{"compound": "gas-phase conversion of SiCl2I2 to SiClI3 via protonolysis by HI with release of HCl", "method": "transition-state theory with Eckart tunneling on PBE0-D3(BJ)//ωB97X-D3(BJ)", "remark": "the same calculation in ωB97M-V missed its lab check on rates", "log10 of the rate constant in cm³ molecule⁻¹ s⁻¹ (100 °C, high-pressure limit)": -35.2, "log10 of the rate constant in cm³ molecule⁻¹ s⁻¹ (200 °C, high-pressure limit)": -30.7, "log10 of the rate constant in cm³ molecule⁻¹ s⁻¹ (300 °C, high-pressure limit)": -27.7, "log10 of the rate constant in cm³ molecule⁻¹ s⁻¹ (400 °C, high-pressure limit)": -25.6}
{"compound": "alpha-Al2O3", "space_group": "R-3c", "system": "Ir_Al, charge +3, spin 3/2, about C3 symmetry, nucleus: O with 3 Al at 1.92 to 2.15 Å and 1 Ir at 1.94 Å, 1.94 Å from the atom with the most spin, mean of 3 alike", "method": "HSE06", "isotropic ¹⁷O hyperfine coupling a [MHz]": -2.41, "axial ¹⁷O hyperfine coupling b (A∥ = a + 2b) [MHz]": -3.77, "quadrupole coupling eQVzz/h of ¹⁷O [MHz]": -4.68, "field-gradient asymmetry η": 0.58, "net spin on the atom (in its Voronoi cell) [electrons]": 0.099, "net s spin on the atom (in its PAW sphere) [electrons]": 0.001}
{"compound": "Ta72N18O10 in amorphous form", "system": "quenched from the melt", "method": "PBEsol", "remark": "a learned potential made the glass", "density [g/cm³]": 15.2}
{"compound": "diamond cubic Si", "space_group": "Fd-3m", "system": "Pt on Si's site next to Se on Si's site, charge +1, spin 1/2, about C1 symmetry, nucleus: Si with 4 Si at 2.35 to 2.36 Å, 5.97 Å from the atom with the most spin", "method": "HSE06", "remark": "sensitive to the k-mesh; rough, as it's sensitive to the k-mesh; the isotropic part lacks core polarization", "isotropic ²⁹Si hyperfine coupling a [MHz]": -22.7, "axial ²⁹Si hyperfine coupling b (A∥ = a + 2b) [MHz]": -3.57}
{"compound": "clean Ru(0001)", "system": "surface Ru atom (bonded to H and 9 Ru; level with the adsorbate-free surface's top heavy atom) beside intact adsorbed Hf(OiPr)4, surface coverage 0.63 nm⁻²", "method": "PBEsol ΔSCF on r2SCAN+rVV10 geometries", "remark": "its lab check passed, but had no case like this", "core-level Ru 3d5/2 binding energy (from the Fermi level, calibrated to one measured line) [eV]": 279.67, "core-level Ru 3d5/2 binding-energy shift (relative to the substrate's own line) [eV]": -0.32}
{"compound": "gaseous SbH2(iPr)", "system": "name: dihydrido(isopropyl)antimony", "method": "G0W0@ωB97X-D3(BJ)//ωB97X-D3(BJ)", "binding energy of occupied level 1 (counted from the highest, with levels of like energy grouped) [eV]": 9.0}
{"compound": "cubic InP", "space_group": "F-43m", "system": "In-site Be impurity at the Lomer edge dislocation with P core, Burgers vector 1/2⟨110⟩, line along ⟨110⟩, glide plane (001), core structure: 5/7 ring, one defect per 16.7 Å of line", "method": "r²SCAN", "remark": "this method missed its lab check in Si; includes the potential of a charged line, which depends on the cell; the crystal between the cell's cores is strongly sheared", "binding energy to the dislocation (positive if they attract, charge -1) [eV]": 0.88}
{"compound": "α-cristobalite SiO2(101) with 4.9 single silanols per nm²", "system": "band of the bend of OH bonded to Si (the lower in wavenumber of 2 such; one mode per cell) at the reacting site after the step O-SiMe3* + SiH(NMe2)3 → O-SiH(NMe2)2* + SiMe3(NMe2) (earlier: SiMe3(NMe2) binds at O-H and loses NMe2 as HNMe2), 1.6 nm² cell", "method": "PBEsol", "remark": "not checked against measurements; the product may have lower forms; rough, from few k-points", "infrared intensity (per cell, summed over both in-plane directions) [km/mol]": 64}
{"compound": "diamond(100)-(2×1), with one H on each dimer atom", "system": "etch step Cl2(g) → 2 Cl (near the surface, with no covalent bond to it), with none of the surface's bonds parted (the first reaction of Cl2 near the C-C dimer bond of (*C)2(*CH)CH), 1.01 nm² cell", "method": "HSE06-D3(BJ)//r2SCAN+rVV10 with a ωB97M-V cluster correction", "remark": "not checked against measurements", "adsorption energy before reaction (negative if bound) [eV]": -0.21}
{"compound": "aniline adsorbed on bare amorphous HfO2", "system": "adsorbed as the whole molecule, 0.84 per square nanometre", "method": "HSE06-D3//r2SCAN+rVV10", "remark": "not checked against measurements; one small patch, and a learned potential made the glass", "adsorption energy (negative if bound) [eV]": -2.30}
{"compound": "CH3OH* → CH3O* + H* on Al/Cu-terminated θ-CuAl2(101)", "method": "optB88-vdW//rev-vdW-DF2", "remark": "not checked against measurements", "reaction energy (each species adsorbed separately) [eV]": -0.98}
{"compound": "breaking of the silicon-silicon bond in Si(OH)3-SiF3 (a molecular model of silicon) by the F⁻ ion in water", "system": "with 3 extra explicit water molecules and 1 M etchant, via an associative route", "method": "LC-ωPBE-D3(BJ)/SMD//B3LYP-D4", "remark": "this method missed its lab check", "Gibbs energy barrier at 25 °C (largest rise from the reactants or any minimum reached first) [kJ/mol]": 32.9, "log10 of the Eyring rate per bond in s⁻¹ (25 °C, 1 mol/L of etchant)": 7.0}
{"compound": "P21/c monoclinic phase of HfO2 with Sr dopants on 3.12% of cation sites and Mo co-dopants on 3.12%", "system": "0 GPa, Hf30SrMoO64 quasirandom supercell, single configuration", "method": "r²SCAN", "mean static permittivity (at fixed strain)": 18.8, "lowest principal static permittivity (at fixed strain)": 15.2, "middle principal static permittivity (at fixed strain)": 19.7, "highest principal static permittivity (at fixed strain)": 21.5}
{"compound": "amorphous InGaZnO4 of low density (4.75 g/cm³)", "system": "H atom (neighbours Zn at 1.77 Å (which has 3 O), In at 1.88 Å (4 O); nearest O at 2.80 and 2.83 Å) at an O vacancy with one H 3.1 Å away (charge 0; as H on metal; the missing O was bonded to 1 In, 1 Ga and 1 Zn; the metals nearest to the vacant site are In at 1.7 Å, Zn at 2.2 Å, Zn at 3.2 Å, In at 3.4 Å and Ga at 3.4 Å)", "method": "HSE06 on r2SCAN geometries", "remark": "a learned potential made the glass; this form is never the stable one in HSE06", "net s spin on the atom (in its PAW sphere) [electrons]": 0.005}
{"compound": "Si0.5Ge0.5(100)-(2×1), with one Cl on each dimer atom", "system": "one impact of a neutral 15 eV Ar atom, incident along the normal, aimed at a point 0.1 Å from the middle of the widest gap between the top atoms, on a line that passes 1.85 Å from Ge 1.2 Å below the top and 0.23 Å from Ge 2.5 Å below the top, slab at 0 K, depths below the host's highest atom, negative above it", "method": "r2SCAN molecular dynamics", "remark": "one trajectory, not a mean", "distance from the projectile to its nearest atom (at 245.1 fs) [Å]": 4.02}
{"compound": "trigonal W2C", "space_group": "P-31m", "system": "vacancy-assisted vanadium migration, substitutional on the W site, paired with V_W", "method": "r²SCAN", "Bader charge of V (at the transition state) [e]": 1.14, "magnetic moment of V (at the transition state) [μB]": 0, "relaxation volume (at the transition state) [Å³]": -5.4, "shortest V-C distance (at the transition state) [Å]": 2.01, "shortest V-W distance (at the transition state) [Å]": 2.48}
{"compound": "Pt interstitial in a-Ru46W28N26", "system": "seeded in the largest open-volume sites and relaxed, site-averaged", "method": "r²SCAN", "remark": "a learned potential made the glass", "Bader charge of Pt (at rest) [e]": -0.52, "Bader volume of Pt (at rest) [Å³]": 18.4, "magnetic moment of Pt (at rest) [μB]": 0, "distance from Pt to its nearest atom (at rest) [Å]": 2.35}
{"compound": "CuCl2(001)", "system": "reaction Cu(dmpe)* + 2 Cl* → Cu vacancy + CuCl2(dmpe)(g) (dmpe = 1,2-bis(dimethylphosphino)ethane) at a top Cu atom (originally bonded to 4 Cl), 1.67 nm² cell", "method": "HSE06-D3(BJ)//r2SCAN+rVV10", "remark": "not checked against measurements; a lower magnetic state may exist; a state may be metastable; its electronic state is in doubt", "desorption energy of the etch product [eV]": 3.02}
{"compound": "SiH2Cl2* → SiH2Cl* + Cl* over Ni-terminated δ-phase Ni2Si(100) (setting b < a < c) carrying 22.9 Ni atoms nm⁻²", "system": "surface cell area 1.05 nm²", "method": "harmonic transition-state theory on optB88-vdW//rev-vdW-DF2", "remark": "the same calculation in rev-vdW-DF2 missed its lab check on clean surfaces' barriers; an adsorbed state may be short-lived; it may split as it lands; the path may rise further; only an estimate, as no saddle converged; further bonds break past the saddle", "log10 of the forward rate constant in s⁻¹ (200 °C)": 12.0, "log10 of the forward rate constant in s⁻¹ (300 °C)": 12.0, "log10 of the forward rate constant in s⁻¹ (400 °C)": 12.1}
{"compound": "perovskite-type BaZrO3 co-doped on the Zr sublattice with 1 Sc and 1 Nb per 8 formula units", "system": "lowest-energy configuration found, zero stress, space group C2/m, pseudocubic axes with a ≤ b ≤ c", "method": "PBEsol", "remark": "the same calculation in PBEsol on the r2SCAN+rVV10 structure missed its lab check", "optical permittivity along a": 5.01, "optical permittivity along b": 5.04, "optical permittivity along c": 5.04}
{"compound": "amorphous Si52N56H16 (a model of Si-rich SiN:H at 13 at.% H concentration)", "system": "reaction Si-H + H2 → Si-H + H2 of one molecule with one Si-H bond, at one 1.49 Å bond picked for a low transition state, with the attacked Si bonded to 1 H, 2 N and 1 Si, and the leaving H to 1 Si", "method": "r2SCAN+rVV10", "remark": "barely checked against measurements; the glass is a bond-switching model; other bonds change too; probably about 0.2 eV too low, to judge by coupled cluster on molecules", "transition-state energy (relative to the free gas and the empty glass) [eV]": 1.80, "activation barrier (from the molecule's lowest state beside the bond) [eV]": 1.90}
{"compound": "surface reaction cyclo[CH(SiCl3)CHCHCHCH]* → cyclo[CH(SiCl2)CHCHCHCH]* + Cl* over the Si-terminated (210) facet of HfSi (axes b < c < a)", "method": "r2SCAN+rVV10//rev-vdW-DF2", "remark": "not checked against measurements", "reaction energy (each species adsorbed separately) [eV]": -1.99}
{"compound": "a-In-Zn-O (cation ratio In:Zn = 2:1)", "system": "12 O atoms (those within 4 Å of the defect) at interstitial H (charge -1; as H on metal; nearest metals Zn at 1.6 Å, Zn at 2.4 Å, In at 2.7 Å, In at 3.3 Å and In at 3.4 Å)", "method": "r²SCAN", "remark": "not checked against measurements; a learned potential made the glass; usually not the lowest form at this charge; without the cell's charged background, about 0.2 eV higher per unit of positive charge", "mean initial-state O 1s binding-energy shift (relative to the same atoms without the defect) [eV]": -0.13}
{"compound": "monoclinic ZrO2", "space_group": "P21/c", "system": "Mg on Zr's site next to Sc on Zr's site, charge -1, atom: O with 1 O at 1.49 Å, 1 Mg at 2.05 Å and 1 Zr at 2.23 Å, 2.0 Å from the defect", "method": "HSE06 ΔSCF on r2SCAN geometries", "remark": "such values missed their lab check", "core-level O 1s binding-energy shift (relative to the same site in the perfect crystal) [eV]": 2.13, "core-level O 1s binding-energy shift (relative to the mean over O's sites in the perfect crystal) [eV]": 1.88}
{"compound": "GaN(0001), with NH2 on three in four of the top Ga atoms and NH3 on the rest, after replacing 1.0 NH2 per nm² by Br", "system": "reaction NH2(surface) + HBr(g) → Br(surface) + NH3(g), 1.05 nm² cell", "method": "HSE06//r2SCAN+rVV10", "remark": "not checked against measurements; the polar slab has an unscreened field", "mean reaction energy (from zero up to this coverage) [eV]": -1.25}
{"compound": "a-InGaZnO (In:Ga:Zn = 3:1:1)", "system": "O atom (bonded to 3 In at 2.07 to 2.10 Å), no defects, quench #5", "method": "HSE06 on r2SCAN geometries", "remark": "such values missed their lab check; a learned potential made the glass", "quadrupole coupling C_Q of ¹⁷O [MHz]": 4.16}
{"compound": "single B atom interacting with a perfect free-standing monolayer of 1H-MoS2", "method": "HSE06-D3(BJ) on r2SCAN+rVV10 geometries", "remark": "r2SCAN+rVV10 missed the one such barrier measured; the top may be in a higher spin state; only between two bound sites, not for getting free; the top is a crossing of two spin states, not a saddle; partly strain, at r2SCAN+rVV10's lattice constant", "barrier to pass through the sheet from where it lands [eV]": 0.68}
{"compound": "sinoite (Si2N2O)", "system": "Mn_Si, charge -2, spin 5/2, about C1 symmetry, nucleus: Si with 1 O at 1.64 Å and 3 N at 1.64 to 1.75 Å, 3.0 Å from the atom with the most spin", "method": "HSE06", "net spin on the atom (in its Voronoi cell) [electrons]": 0.012, "net s spin on the atom (in its PAW sphere) [electrons]": 0.002, "net p spin on the atom (in its PAW sphere) [electrons]": 0.004, "net d spin on the atom (in its PAW sphere) [electrons]": 0.003}
{"compound": "Rh in place of one Pt atom 1.0 Å below the Si-terminated PtSi(011) surface", "system": "axes b < a < c", "method": "RPBE on rescaled rev-vdW-DF2 geometries", "remark": "the same calculation in rev-vdW-DF2 missed its lab check on pure metals", "substitution energy (Rh taken from solid Rh, Pt returned to solid Pt) [eV]": -0.26, "segregation energy (from the like site 4.0 Å deep, negative if this site is favored) [eV]": 0.26}
{"compound": "amorphous In2O3", "system": "In atom (with a share of the trapped electrons; neighbours O at 2.12, 2.13, 2.24 and 2.57 Å; nearest metal In at 2.86 Å; 1.87 Å from the defect) at an O vacancy (charge 0; the missing O was bonded to 4 In; nearest metals In at 1.9 Å, In at 2.1 Å, In at 2.3 Å, In at 2.8 Å and In at 3.9 Å)", "method": "HSE06 ΔSCF on r2SCAN geometries", "remark": "not checked against measurements; a learned potential made the glass; the structure isn't a minimum in HSE06; it may ionize in a larger cell", "core-level In 3d binding-energy shift (relative to its element's mean in the defect-free film) [eV]": -0.36}
{"compound": "hafnon (HfSiO4)", "system": "Er_Hf", "method": "HSE06", "remark": "a lower state may be missing; a further charge may be stable; not checked against measurements", "highest stable charge [e]": 1, "lowest stable charge [e]": -1}
{"compound": "bare Mo(110)", "system": "band of the in-plane vibration of H bonded to three Mo (the higher in wavenumber of 2 such; one mode per cell) at the reacting site before the step Et* + H* → C2H6 (earlier: C2H6 dissociates at a bond to H), 1.1 nm² cell", "method": "PBEsol", "remark": "such values missed their lab check in r2SCAN+rVV10", "harmonic wavenumber [cm-1]": 886}